crystal & theory & remark & energy at the step's foot relative to the terrace [eV] \\
\hline
isolated Ag adatom at the B-type step (triangular microfacet) on Ir(111) & r2SCAN+rVV10 & the program warned about an electronic state & -0.547 \\